1. amorphous InGaZnO4 of low density (4.75 g/cm³), O atom (neighbours Zn at 1.83 Å (which has 3 O), Zn at 1.94 Å (4 O), In at 2.03 Å (5 O)), defect-free, quenched sample 2, 1 eV broadening, energy scale calibrated to ZnO's measured peak: r2SCAN with half a core hole (remark: not checked against measurements; a learned potential made the glass) O K-edge absorption cross section at the 1st of 2 peaks 0.79 Mb, σ_peak (O K-edge, 2nd of 2 peaks) 0.96 Mb